* Ti3Nb3Pt2 (Pmm2): r²SCAN+D3(BJ)-ATM density of states within about 0.2 eV of the Fermi level 0.596 states/eV per atom
* Y2InN (C2/m): PBEsol density of states within about 0.4 eV of the Fermi level 0.582 states/eV per atom